{"formula": "SiGe", "sg": "Imm2", "xc": "DFT-PBE", "V/N [Å^3/atom]": 22.1}
{"formula": "Mg2Si", "case": "thin (110)-oriented layer, with a thickness of about 11 Å", "xc": "DFT-HSE06", "computed minimum direct band gap [eV]": 0.863}